| Formula | Space group | Method | Result |
|---|---|---|---|
| CsHBrCl | Ima2 | r2SCAN+rVV10 | elastic stiffness constant C11 16.6 GPa; elastic stiffness constant C12 10.4 GPa; elastic stiffness constant C13 9.8 GPa; elastic stiffness constant C22 20.4 GPa; elastic stiffness constant C23 13.1 GPa; elastic stiffness constant C33 19.1 GPa |
| C₆H₅Br₃Se | C2/c, monoclinic | r2SCAN+rVV10 | electron band mass 0.64 m₀ |
| KNa₂ZnF₅ | Immm, orthorhombic | r2SCAN | principal component of the electric field gradient at the potassium site 1.71 ×10²¹ V/m²; quadrupole asymmetry parameter for potassium 0.39; magnitude of C_Q(K) 2.49 MHz; highest zero-field quadrupole resonance frequency of the K nuclei 1.28 MHz; principal component of the electric field gradient at the sodium site 0.89 ×10²¹ V/m²; quadrupole asymmetry parameter for sodium 0.81 |
| Rb3Sr2SbO6 | C2/m | r2SCAN | computed smallest valence-to-conduction band separation at the same k-point 2.90 eV; computed band gap in the presence of spin-orbit coupling 2.90 eV |